Formula	Space group	Case	Method	Remark	Result
ZrC	Fm-3m	interstitial Mo	DFT-r2SCAN	not checked against measurements	solution energy (against bulk Mo) 8.32 eV
tantalum carbide (TaC)	Fm-3m	interstitial Pd (Pd_i)	DFT-r2SCAN	not checked against measurements; it pushes an atom of C off its site	solution energy (against bulk Pd) 8.61 eV
hafnium (Hf)	P63/mmc	substitutional In dopant (In_Hf)	PBEsol on r²SCAN geometries	not checked against measurements	solution energy (against bulk In) -0.46 eV
NbAl3	I4/mmm	N trapped at a vacancy of Al, the lowest of the inequivalent Al sites, N next to 3 Al and 2 Nb, including the vacancy's formation, N taken from NH3 with release of H2, removed Al referred to the pure element	DFT-r2SCAN	not checked against measurements	solution energy (without zero-point energy) 2.77 eV; solution energy (with zero-point energy) 2.35 eV
vanadium interstitial in amorphous Ta36Si14N50	-	atom relaxed after insertion at the largest voids, unweighted mean over sites	PBEsol on r²SCAN geometries	not checked against measurements; a learned potential made the glass; the glass settled further at some sites; an estimate, as the glass settled further at some sites	solution energy (against bulk V) -0.56 eV
TiAl3	I4/mmm	Sb on Al's site, the lowest of the inequivalent sites, rich limits set by the pure elements or spontaneous vacancies, ignoring other compounds	RPBE on r²SCAN geometries	not checked against measurements	solution energy (Ti-rich, Sb from bulk Sb) -0.16 eV; solution energy (Al-rich, Sb from bulk Sb) 0.36 eV
tantalum nitride (TaN)	P-6m2	Ge-on-N substitution (Ge_N)	RPBE on r²SCAN geometries	not checked against measurements; may not be converged with the cell's size	solution energy (against bulk Ge and N2) 6.15 eV
MgSiO3 glass	-	one Kr atom, at the minimum-energy site of one simulation cell, centre 2.3 Å from the closest atom of the guest-free glass, closest contact Kr···O = 2.71 Å	r²SCAN on r²SCAN+rVV10 geometries	not checked against measurements; a learned potential made the glass	solution energy (from the free gas, negative if bound) 1.45 eV
Ni3Si	Pm-3m	Be on Si's site, rich limits set by the pure elements or spontaneous vacancies, ignoring other compounds	optB86b-vdW on r²SCAN geometries	not checked against measurements	solution energy (Ni-rich, Be from bulk Be) -0.63 eV; solution energy (Si-rich, Be from bulk Be) 1.18 eV
tantalum hemicarbide (Ta2C)	P-3m1	Rh-on-Ta substitution (Rh_Ta)	optB86b-vdW on r²SCAN geometries	not checked against measurements	solution energy (against bulk Rh and bulk Ta) 1.80 eV
palladium silicide (Pd2Si)	P-62m	Ca-on-Pd substitution (Ca_Pd), lowest-energy inequivalent site	RPBE on r²SCAN geometries	not checked against measurements	solution energy (against bulk Ca and bulk Pd) 0.08 eV
Rh_i in amorphous TiSi2O6	-	net charge +3, Fermi energy at midgap, cell average over ground-state sites	PBEsol on r²SCAN geometries	not checked against measurements; a learned potential made the glass	solution energy (against bulk Rh) 3.74 eV; solution energy (against a free Rh atom) -2.93 eV
IrAl	Pm-3m	Ru-on-Al substitution (Ru_Al)	RPBE on r²SCAN geometries	not checked against measurements	solution energy (against bulk Ru and bulk Al) 3.51 eV
AuAl2	Fm-3m	Mg on Au's site, rich limits set by the pure elements or spontaneous vacancies, ignoring other compounds	optB86b-vdW on r²SCAN geometries	not checked against measurements	solution energy (Au-rich, Mg from bulk Mg) 2.93 eV; solution energy (Al-rich, Mg from bulk Mg) 1.61 eV
iridium monosilicide (IrSi)	Pnma	Nb-on-Si substitution (Nb_Si), chemical potentials bounded by the elemental phases or spontaneous vacancy formation, competing compounds not considered	DFT-r2SCAN	not checked against measurements	solution energy (Ir-rich, Nb from bulk Nb) -0.06 eV; solution energy (Si-rich, Nb from bulk Nb) 1.40 eV
LaAlO3 glass	-	one N2 molecule, at the minimum-energy site of one simulation cell, centre 1.9 Å from the closest atom of the guest-free glass, closest contact N···O = 2.63 Å	rev-vdW-DF2 on r²SCAN+rVV10 geometries	not checked against measurements; a learned potential made the glass; bonds of the glass change	solution energy (from the free gas, negative if bound) 0.74 eV
HfAl2O5 glass	-	one N2 molecule, at the minimum-energy site of one simulation cell, centre 2.13 Å from the closest atom of the guest-free glass, closest contact N···Al = 2.20 Å	r²SCAN on r²SCAN+rVV10 geometries	not checked against measurements; a learned potential made the glass; bonds of the glass change; for the intact gas, which may also react with the glass	solution energy (from the free gas, negative if bound) 2.15 eV
an extra Ni atom in amorphous MgAl2O4	-	charge -1, Fermi level at mid-gap, mean over cells' lowest sites	HSE06 on r²SCAN geometries	not checked against measurements; a learned potential made the glass	solution energy (against a free Ni atom) 0.74 eV
dititanium nitride (Ti2N)	P42/mnm	sulfur trapped by the nitrogen vacancy, vacancy creation plus S insertion beside 6 Ti, H2S dissociating to supply S and give off H2, removed N at the pure element's chemical potential	RPBE on rescaled r²SCAN geometries	not checked against measurements	solution energy (without zero-point energy) 2.34 eV; solution energy (with zero-point energy from r2SCAN) 2.29 eV
TiC	Fm3̄m, No. 225	K at the Ti position	DFT-r2SCAN	not checked against measurements	solution energy (against bulk K and bulk Ti) 11.91 eV
extra manganese atom in organosilicate glass (SiCOH) in which every Si bears one methyl group	-	net charge +1, Fermi energy at midgap, cell average over ground-state sites	HSE06 on r²SCAN geometries	not checked against measurements; the glass is a bond-switching model	solution energy (against a free Mn atom) -0.56 eV
zirconium disilicide (ZrSi2)	Cmcm	interstitial S (S_i), minimum-energy S_Si kick-out configuration, S adjacent to 3 Si and 4 Zr, Si host atoms displaced from lattice sites, S delivered from H2S with release of H2	DFT-r2SCAN	not checked against measurements	solution energy (without zero-point energy) 3.38 eV; solution energy (with zero-point energy) 3.28 eV
ScAl	Pm-3m	Co-on-Al substitution (Co_Al)	optB86b-vdW on r²SCAN geometries	not checked against measurements	solution energy (against bulk Co and bulk Al) 0.30 eV
Mo2C	Pbcn	interstitial In	DFT-r2SCAN	not checked against measurements	solution energy (against bulk In) 7.66 eV